DFT results

formula  case  method  remark  result
HCOOH(ads) → COOH(ads) + H(ads) on Ru(10-15) with 1.2 nm⁻² of preadsorbed 2,3-dimethylbutadiene  1.69 nm² cell, dmbd: 2,3-dimethylbutadiene  harmonic transition-state theory on RPBE//rev-vdW-DF2  an adsorbed state may be short-lived  log10 k_fwd (s⁻¹) at 200 °C 9.6; log10 k_fwd (s⁻¹) at 300 °C 10.2; log10 k_fwd (s⁻¹) at 400 °C 10.6
reaction Rh(hfac)(CO)2* + H* → Rh(CO)2* + Hhfac* on Rh(111) precovered with 7.6 H per nm²  1.57 nm² cell, Hhfac: hexafluoroacetylacetone (enol), hfac: hexafluoroacetylacetonate  harmonic transition-state theory on rev-vdW-DF2  this method missed its lab check on clean surfaces' barriers; the barrier may be too low, as DFT didn't follow the whole path; DFT didn't follow the whole path; may be too fast, as any rise to the separated fragments isn't counted  base-10 logarithm of the per-site forward rate constant in s⁻¹ at 200 °C and unit coverages 1.0; base-10 logarithm of the per-site forward rate constant in s⁻¹ at 300 °C and unit coverages 3.2; base-10 logarithm of the per-site forward rate constant in s⁻¹ at 400 °C and unit coverages 4.8
O-transfer step from adsorbed CCO to the Ir(100) surface, CCO* → C2* + O*  -  harmonic transition-state theory on optB88-vdW//rev-vdW-DF2  the same calculation in rev-vdW-DF2 missed its lab check on barriers  log10 k_fwd (s⁻¹) at 200 °C -14.2; log10 k_fwd (s⁻¹) at 300 °C -9.7; log10 k_fwd (s⁻¹) at 400 °C -6.5; log10 of the reverse rate constant in s⁻¹ at 300 °C, per site at unit coverages -0.8
reaction Zr(CH3CH(CH2)CH3)Br3* → Zr(CH3C(CH2)CH3)Br3* + H* on Al-terminated D023-ZrAl3(110)  -  harmonic transition-state theory on rev-vdW-DF2  this method missed its lab check on barriers; the barrier may be too low, as DFT didn't follow the whole path  log10 k_fwd (s⁻¹) at 200 °C 8.3; log10 k_fwd (s⁻¹) at 300 °C 9.1; log10 k_fwd (s⁻¹) at 400 °C 9.7; log10 of the reverse rate constant in s⁻¹ at 300 °C, per site at unit coverages 8.5
the reaction SiH3Cl* → SiH2Cl* + H* on Si-terminated NbSi2(10-12) precovered with 7.8 CH3O per nm²  1.53 nm² cell  harmonic transition-state theory on rev-vdW-DF2  this method missed its lab check on clean surfaces' barriers; the surface itself rearranges; an adsorbed state may be short-lived; it may split as it lands; the layer rearranges into a higher form than its reference, and a lower one may exist; the barrier may be far too high, as the top wasn't joined to the reactant; no saddle, as the path falls straight to the products  log10 k_fwd (s⁻¹) at 200 °C 2.2; log10 k_fwd (s⁻¹) at 300 °C 3.6; log10 k_fwd (s⁻¹) at 400 °C 4.5
H abstraction from CH3CH2OH* to give CH3CH2O* and H* on Mo(110) bearing 1.7 PhEt per nm²  1.75 nm² cell, PhEt: ethylbenzene  harmonic transition-state theory on optB88-vdW//rev-vdW-DF2  the same calculation in rev-vdW-DF2 missed its lab check on clean surfaces' barriers; the search may have missed a lower arrangement of the layer  log10 k_fwd (s⁻¹) at 200 °C 12.1; log10 k_fwd (s⁻¹) at 300 °C 12.2; log10 k_fwd (s⁻¹) at 400 °C 12.2; log10 of the reverse rate constant in s⁻¹ at 300 °C, per site at unit coverages -2.1
reaction AlCpCl2* → AlCpCl* + Cl* on Al/Cu-terminated η2-CuAl(001) (axes b < c < a)  -  harmonic transition-state theory on rev-vdW-DF2  this method missed its lab check on barriers  log10 k_fwd (s⁻¹) at 200 °C 9.8; log10 k_fwd (s⁻¹) at 300 °C 10.5; log10 k_fwd (s⁻¹) at 400 °C 10.9; log10 of the reverse rate constant in s⁻¹ at 300 °C, per site at unit coverages 12.9; base-10 logarithm of the reactive sticking coefficient at 300 °C 0.0
dissociation of adsorbed CH3CH(CH3)N into CH3C(CH3)N* and H* on Al-terminated NiAl(100)  -  harmonic transition-state theory on RPBE//rev-vdW-DF2  -  log10 k_fwd (s⁻¹) at 200 °C 10.5; log10 k_fwd (s⁻¹) at 300 °C 10.9; log10 k_fwd (s⁻¹) at 400 °C 11.2; log10 of the reverse rate constant in s⁻¹ at 300 °C, per site at unit coverages 4.8
the reaction Hf(CH3)Cp2* → Hf(CH3)(Cp)* + (Cp)* on Si-terminated HfSi(210) (axes b < c < a)  -  harmonic transition-state theory on optB88-vdW//rev-vdW-DF2  the same calculation in rev-vdW-DF2 missed its lab check on barriers  log10 k_fwd (s⁻¹) at 200 °C 10.0; log10 k_fwd (s⁻¹) at 300 °C 10.5; log10 k_fwd (s⁻¹) at 400 °C 10.8; log10 of the reverse rate constant in s⁻¹ at 300 °C, per site at unit coverages 5.8
the reaction cyclo[CH(SiI)CHCHCHCH]* → (Cp)* + SiI* on Mo/Si-terminated tetragonal MoSi2(110)  -  harmonic transition-state theory on r2SCAN+rVV10//rev-vdW-DF2  the same calculation in rev-vdW-DF2 missed its lab check on barriers; the saddle has no imaginary mode on a rigid slab; the barrier may be too low, as DFT didn't follow the whole path; a much lower path may exist  log10 k_fwd (s⁻¹) at 200 °C 0.4; log10 k_fwd (s⁻¹) at 300 °C 2.9; log10 k_fwd (s⁻¹) at 400 °C 4.6; log10 of the reverse rate constant in s⁻¹ at 300 °C, per site at unit coverages 5.1
fragmentation of surface-bound Co(CO)4 into Co(CO)3 and CO adsorbates on Si-terminated CoSi2(111) after preadsorption of 8.1 × 10¹⁴ Cl atoms/cm²  surface cell area 1.12 nm²  harmonic transition-state theory on optB88-vdW//rev-vdW-DF2  the same calculation in rev-vdW-DF2 missed its lab check on clean surfaces' barriers; the surface itself rearranges; may be too fast, as any rise to the separated fragments isn't counted  log10 k_fwd (s⁻¹) at 200 °C 1.9; log10 k_fwd (s⁻¹) at 300 °C 4.0; log10 k_fwd (s⁻¹) at 400 °C 5.5; log10 of the reactive uptake coefficient at 300 °C, excluding site blocking by the layer -9.0
SiH2F2* scission to SiH2F* + F* on Si-terminated ZrSi2 (021) (axis convention c < a < b)  -  harmonic transition-state theory on rev-vdW-DF2  this method missed its lab check on barriers; DFT didn't follow the whole path  log10 k_fwd (s⁻¹) at 200 °C 8.4; log10 k_fwd (s⁻¹) at 300 °C 9.0; log10 k_fwd (s⁻¹) at 400 °C 9.4; log10 of the reverse rate constant in s⁻¹ at 300 °C, per site at unit coverages 2.1; base-10 logarithm of the reactive sticking coefficient at 300 °C -4.2